{"compound": "hexagonal LaCO3F", "space_group": "P-62m", "system": "+3.6% [0001]/[11-20] shear strain", "method": "PET-MAD-S 1.6 (machine-learned potential)", "energy relative to the unstrained structure [meV per atom]": 1.721, "τ_shear [GPa]": 1.255}